Computed values

Task: estimate the r2SCAN-L result for LuRhF6 [R-3].
Answer: energy of formation -2.92 eV/atom

Task: estimate the DFT-LDA result for MgRhZn [I4mm].
Answer: energy of formation -0.40 eV/atom

Task: estimate the N12 result for Ni3AuSn2 [P6/mmm].
Answer: energy of formation -0.21 eV/atom

Q: What does DFT-LDA give for Sc2As [P4/nmm]?
A: The energy of formation is -1.12 eV/atom.

Task: estimate the OFR2 result for HfSSe [P-3m1] (remark: doubtful: it includes the strain energy of another functional's geometry).
Answer: energy of formation -1.59 eV/atom

Task: estimate the LAK result for Ti2Pt2SnSi [P-4m2].
Answer: energy of formation -0.91 eV/atom

Task: estimate the DFT (PBEsol) result for Ba2MgTeO6 [Fm-3m].
Answer: energy of formation -2.43 eV/atom

Q: What does AM05 give for Pd2B [C2/m] (remark: doubtful: it includes the strain energy of another functional's geometry)?
A: The energy of formation is -0.23 eV/atom.